At the r²SCAN level, Cs$_{2}$MgF$_{4}$ (I4/mmm) shows a V$_{zz}$(Cs) of 3.12 ×10²¹ V/m², an asymmetry parameter η of the Cs EFG tensor of 0.00, a size of the Cs NMR quadrupolar coupling C$_{Q}$ of 0.258 MHz, a Cs NQR frequency ν$_{NQR}$ (highest line) of 0.055 MHz, a V$_{zz}$(Mg) of -1.72 ×10²¹ V/m² and an asymmetry parameter η of the Mg EFG tensor of 0.00. At the r²SCAN level, Nb$_{3}$Al$_{2}$ (P4/mbm) shows a V$_{zz}$(Al) of 1.06 ×10²¹ V/m², an asymmetry parameter η of the Al EFG tensor of 0.54, a size of the Al NMR quadrupolar coupling C$_{Q}$ of 3.77 MHz and an Al NQR frequency ν$_{NQR}$ (highest line) of 1.08 MHz. According to r²SCAN, Ni3Sn-type cerium trialuminide has a V$_{zz}$(Al) of 0.32 ×10²¹ V/m², an asymmetry parameter η of the Al EFG tensor of 0.60, a size of the Al NMR quadrupolar coupling C$_{Q}$ of 1.15 MHz and an Al NQR frequency ν$_{NQR}$ (highest line) of 0.325 MHz. According to r²SCAN, FeCo2NiN (P4/mmm) has a V$_{zz}$(Fe) of -6.72 ×10²¹ V/m², an asymmetry parameter η of the Fe EFG tensor of 0.00, a V$_{zz}$(Co) of 3.31 ×10²¹ V/m², an asymmetry parameter η of the Co EFG tensor of 0.56, a size of the Co NMR quadrupolar coupling C$_{Q}$ of 33.6 MHz and a Co NQR frequency ν$_{NQR}$ (highest line) of 6.97 MHz. According to r2SCAN+rVV10, C$_{6}$H$_{9}$GdO$_{9}$ (P2$_{1}$) has a V$_{zz}$(Gd) of -4.44 ×10²¹ V/m², an asymmetry parameter η of the Gd EFG tensor of 0.58, a size of the Gd NMR quadrupolar coupling C$_{Q}$ of 136 MHz and a Gd NQR frequency ν$_{NQR}$ (highest line) of 71.8 MHz. At the r²SCAN level, ScZr$_{2}$B$_{6}$ (P6/mmm) shows a V$_{zz}$(Sc) of 1.34 ×10²¹ V/m², an asymmetry parameter η of the Sc EFG tensor of 0.00, a size of the Sc NMR quadrupolar coupling C$_{Q}$ of 7.14 MHz, a Sc NQR frequency ν$_{NQR}$ (highest line) of 1.53 MHz, a V$_{zz}$(Zr) of 4.12 ×10²¹ V/m² and an asymmetry parameter η of the Zr EFG tensor of 0.00. According to r2SCAN+U, Sr$_{2}$TiF$_{7}$ (P2$_{1}$/c) has a V$_{zz}$(Ti) of 8.23 ×10²¹ V/m², an asymmetry parameter η of the Ti EFG tensor of 0.39, a size of the Ti NMR quadrupolar coupling C$_{Q}$ of 49.1 MHz and a Ti NQR frequency ν$_{NQR}$ (highest line) of 10.4 MHz. According to r²SCAN, CuAu$_{4}$Zn$_{2}$Ge (R-3m) has a V$_{zz}$(Cu) of -0.31 ×10²¹ V/m², an asymmetry parameter η of the Cu EFG tensor of 0.00, a size of the Cu NMR quadrupolar coupling C$_{Q}$ of 1.63 MHz, a Cu NQR frequency ν$_{NQR}$ (highest line) of 0.814 MHz, a V$_{zz}$(Zn) of 2.37 ×10²¹ V/m² and an asymmetry parameter η of the Zn EFG tensor of 0.00. At the r2SCAN+rVV10 level, Tl$_{4}$GeSiSe$_{6}$ (P1) shows a V$_{zz}$(Ge) of -6.13 ×10²¹ V/m², an asymmetry parameter η of the Ge EFG tensor of 0.77, a size of the Ge NMR quadrupolar coupling C$_{Q}$ of 29.1 MHz, a Ge NQR frequency ν$_{NQR}$ (highest line) of 4.60 MHz, a V$_{zz}$(Si) of -2.11 ×10²¹ V/m² and an asymmetry parameter η of the Si EFG tensor of 0.90. According to r²SCAN, BaAg$_{2}$Sn$_{2}$ (P4/nmm) has a V$_{zz}$(Ba) of 2.86 ×10²¹ V/m², an asymmetry parameter η of the Ba EFG tensor of 0.00, a size of the Ba NMR quadrupolar coupling C$_{Q}$ of 16.3 MHz and a Ba NQR frequency ν$_{NQR}$ (highest line) of 8.16 MHz. According to r²SCAN, Sr$_{3}$PtCu (P2$_{1}$/m) has a V$_{zz}$(Cu) of -3.91 ×10²¹ V/m², an asymmetry parameter η of the Cu EFG tensor of 0.26, a size of the Cu NMR quadrupolar coupling C$_{Q}$ of 20.8 MHz and a Cu NQR frequency ν$_{NQR}$ (highest line) of 10.5 MHz. According to r2SCAN+U, NaGa₂UI₈ (P2/m) has a V$_{zz}$(Na) of 0.20 ×10²¹ V/m², an asymmetry parameter η of the Na EFG tensor of 0.29, a size of the Na NMR quadrupolar coupling C$_{Q}$ of 0.512 MHz, a Na NQR frequency ν$_{NQR}$ (highest line) of 0.260 MHz, a V$_{zz}$(Ga) of 3.21 ×10²¹ V/m² and an asymmetry parameter η of the Ga EFG tensor of 0.38. According to r²SCAN, Ca$_{2}$Pd$_{3}$Si$_{5}$ (Ibam) has a V$_{zz}$(Ca) of 1.01 ×10²¹ V/m², an asymmetry parameter η of the Ca EFG tensor of 0.10, a size of the Ca NMR quadrupolar coupling C$_{Q}$ of 0.999 MHz and a Ca NQR frequency ν$_{NQR}$ (highest line) of 0.214 MHz. According to r²SCAN, Na$_{3}$In$_{2}$GaO$_{6}$ (C2/m) has a V$_{zz}$(In) of 5.58 ×10²¹ V/m², an asymmetry parameter η of the In EFG tensor of 0.06, a size of the In NMR quadrupolar coupling C$_{Q}$ of 104 MHz, an In NQR frequency ν$_{NQR}$ (highest line) of 17.4 MHz, a V$_{zz}$(Ga) of 1.54 ×10²¹ V/m² and an asymmetry parameter η of the Ga EFG tensor of 0.53. At the r²SCAN level, Pd12Au6In (R-3) shows a V$_{zz}$(In) of -0.91 ×10²¹ V/m², an asymmetry parameter η of the In EFG tensor of 0.00, a size of the In NMR quadrupolar coupling C$_{Q}$ of 17.0 MHz and an In NQR frequency ν$_{NQR}$ (highest line) of 2.83 MHz. At the r2SCAN+rVV10 level, Ca$_{3}$GaAs$_{3}$ (Cmce) shows a V$_{zz}$(Ga) of -2.64 ×10²¹ V/m², an asymmetry parameter η of the Ga EFG tensor of 0.53, a size of the Ga NMR quadrupolar coupling C$_{Q}$ of 10.9 MHz and a Ga NQR frequency ν$_{NQR}$ (highest line) of 5.71 MHz. According to r2SCAN+rVV10, Ba$_{2}$Zr$_{6}$BBr$_{17}$ (I4/m) has a V$_{zz}$(Ba) of -8.62 ×10²¹ V/m², an asymmetry parameter η of the Ba EFG tensor of 0.00, a size of the Ba NMR quadrupolar coupling C$_{Q}$ of 49.2 MHz, a Ba NQR frequency ν$_{NQR}$ (highest line) of 24.6 MHz, a V$_{zz}$(B) of 0.046 ×10²¹ V/m² and an asymmetry parameter η of the B EFG tensor of 0.00. According to r²SCAN, Y$_{2}$ZrZn (P4/mmm) has a V$_{zz}$(Zn) of -1.95 ×10²¹ V/m², an asymmetry parameter η of the Zn EFG tensor of 0.00, a size of the Zn NMR quadrupolar coupling C$_{Q}$ of 5.77 MHz and a Zn NQR frequency ν$_{NQR}$ (highest line) of 1.73 MHz. According to r²SCAN, BaPd2Ga (P63/mmc) has a V$_{zz}$(Ba) of -16.5 ×10²¹ V/m², an asymmetry parameter η of the Ba EFG tensor of 0.00, a size of the Ba NMR quadrupolar coupling C$_{Q}$ of 94.3 MHz, a Ba NQR frequency ν$_{NQR}$ (highest line) of 47.1 MHz, a V$_{zz}$(Pd) of 8.84 ×10²¹ V/m² and an asymmetry parameter η of the Pd EFG tensor of 0.00. According to r2SCAN+rVV10, CsDy(C$_{2}$O$_{4}$)(SO$_{4}$)·H$_{2}$O (P2$_{1}$/c) has a V$_{zz}$(Cs) of -6.53 ×10²¹ V/m², an asymmetry parameter η of the Cs EFG tensor of 0.55, a size of the Cs NMR quadrupolar coupling C$_{Q}$ of 0.542 MHz, a Cs NQR frequency ν$_{NQR}$ (highest line) of 0.112 MHz, a V$_{zz}$(S) of -2.27 ×10²¹ V/m² and an asymmetry parameter η of the S EFG tensor of 0.34. At the r2SCAN+rVV10 level, Sr$_{2}$S (P4/nmm) shows a V$_{zz}$(S) of -0.38 ×10²¹ V/m², an asymmetry parameter η of the S EFG tensor of 0.00, a size of the S NMR quadrupolar coupling C$_{Q}$ of 0.641 MHz and a S NQR frequency ν$_{NQR}$ (highest line) of 0.321 MHz. At the r²SCAN level, Ca$_{2}$Ag$_{4}$Al$_{3}$ (Cmce) shows a V$_{zz}$(Ca) of 0.90 ×10²¹ V/m², an asymmetry parameter η of the Ca EFG tensor of 0.07, a size of the Ca NMR quadrupolar coupling C$_{Q}$ of 0.891 MHz and a Ca NQR frequency ν$_{NQR}$ (highest line) of 0.191 MHz. At the r2SCAN+rVV10 level, RhS$_{4}$ (P2$_{1}$/c) shows a V$_{zz}$(Rh) of -5.27 ×10²¹ V/m² and an asymmetry parameter η of the Rh EFG tensor of 0.37. At the r2SCAN+U+rVV10 level, KCr$_{2}$Cl$_{6}$ (P-31m) shows a V$_{zz}$(K) of -1.29 ×10²¹ V/m², an asymmetry parameter η of the K EFG tensor of 0.39, a size of the K NMR quadrupolar coupling C$_{Q}$ of 1.87 MHz, a K NQR frequency ν$_{NQR}$ (highest line) of 0.960 MHz, a V$_{zz}$(Cr) of 5.35 ×10²¹ V/m² and an asymmetry parameter η of the Cr EFG tensor of 0.04. According to r2SCAN+U, CaNi2PaO6 (P21) has a V$_{zz}$(Ca) of -3.83 ×10²¹ V/m², an asymmetry parameter η of the Ca EFG tensor of 0.87, a size of the Ca NMR quadrupolar coupling C$_{Q}$ of 3.78 MHz and a Ca NQR frequency ν$_{NQR}$ (highest line) of 0.744 MHz. At the r2SCAN+U level, Tl$_{4}$Mg$_{3}$MnF$_{12}$ (Im-3m) shows a V$_{zz}$(Tl) of 1.70 ×10²¹ V/m², an asymmetry parameter η of the Tl EFG tensor of 0.00, a V$_{zz}$(Mg) of -0.72 ×10²¹ V/m², an asymmetry parameter η of the Mg EFG tensor of 0.00, a size of the Mg NMR quadrupolar coupling C$_{Q}$ of 3.48 MHz and a Mg NQR frequency ν$_{NQR}$ (highest line) of 1.04 MHz. According to r²SCAN, YMgGaSn (Pmmm) has a V$_{zz}$(Ga) of -9.15 ×10²¹ V/m², an asymmetry parameter η of the Ga EFG tensor of 0.75, a size of the Ga NMR quadrupolar coupling C$_{Q}$ of 37.9 MHz, a Ga NQR frequency ν$_{NQR}$ (highest line) of 20.6 MHz, a V$_{zz}$(Sn) of 15.3 ×10²¹ V/m² and an asymmetry parameter η of the Sn EFG tensor of 0.78. At the r²SCAN level, Tl$_{3}$Cr$_{2}$HfSe$_{6}$ (C2/m) shows a V$_{zz}$(Cr) of -0.36 ×10²¹ V/m², an asymmetry parameter η of the Cr EFG tensor of 0.25, a size of the Cr NMR quadrupolar coupling C$_{Q}$ of 1.32 MHz, a Cr NQR frequency ν$_{NQR}$ (highest line) of 0.666 MHz, a V$_{zz}$(Hf) of 2.53 ×10²¹ V/m² and an asymmetry parameter η of the Hf EFG tensor of 0.13. At the r²SCAN level, NbRh$_{5}$Zn$_{4}$ (P4/mmm) shows a V$_{zz}$(Nb) of 5.11 ×10²¹ V/m², an asymmetry parameter η of the Nb EFG tensor of 0.00, a size of the Nb NMR quadrupolar coupling C$_{Q}$ of 39.5 MHz and a Nb NQR frequency ν$_{NQR}$ (highest line) of 6.59 MHz. At the r²SCAN level, CaPd$_{2}$P (Pnma) shows a V$_{zz}$(Ca) of 1.50 ×10²¹ V/m², an asymmetry parameter η of the Ca EFG tensor of 0.73, a size of the Ca NMR quadrupolar coupling C$_{Q}$ of 1.48 MHz, a Ca NQR frequency ν$_{NQR}$ (highest line) of 0.298 MHz, a V$_{zz}$(P) of -3.05 ×10²¹ V/m² and an asymmetry parameter η of the P EFG tensor of 0.92. According to r²SCAN, Ba$_{3}$YSb$_{2}$O$_{9}$ (P-3m1) has a V$_{zz}$(Y) of -1.29 ×10²¹ V/m², an asymmetry parameter η of the Y EFG tensor of 0.00, a V$_{zz}$(Sb) of -5.56 ×10²¹ V/m², an asymmetry parameter η of the Sb EFG tensor of 0.00, a size of the Sb NMR quadrupolar coupling C$_{Q}$ of 73.0 MHz and a Sb NQR frequency ν$_{NQR}$ (highest line) of 21.9 MHz. At the r²SCAN level, V6IrPt (Pm-3) shows a V$_{zz}$(V) of -1.09 ×10²¹ V/m², an asymmetry parameter η of the V EFG tensor of 0.27, a size of the V NMR quadrupolar coupling C$_{Q}$ of 1.36 MHz, a V NQR frequency ν$_{NQR}$ (highest line) of 0.290 MHz, a V$_{zz}$(Ir) of 0.00 ×10²¹ V/m² and a V$_{zz}$(Pt) of 0.00 ×10²¹ V/m².